First-principles data

| Formula | System | Functional | Remark | Result |
|---|---|---|---|---|
| otherwise H-terminated Si(001)-(2×1) | reaction Si3H8(g) → SiH(SiH3)2* + H* (dissociative adsorption) at the two atoms of one dimer (bare Si and bare Si), 2.36 nm² cell | HSE06-D3(BJ)//r²SCAN+rVV10 with a ωB97M-V cluster correction | not checked against measurements | adsorption energy before reaction (negative if bound) -0.77 eV; overall reaction energy, from the separated reactants to the product -2.81 eV |
| α-cristobalite SiO2(101) with 4.9 ≡Si-OH per nm² (one OH per surface Si bearing it) | etch step (*O)2SiF2 + HF(g) → (*O)SiF3 + *OH (HF breaking the Si-O back bond; once the site has reacted with 1 HF), 1.63 nm² cell | RPBE//r²SCAN+rVV10 | not checked against measurements | adsorption energy before reaction (negative if bound) -0.35 eV; reaction energy ΔEr from the isolated reactants to the product 0.04 eV; reaction energy from the separated reactants to the product, at the best site found -0.29 eV |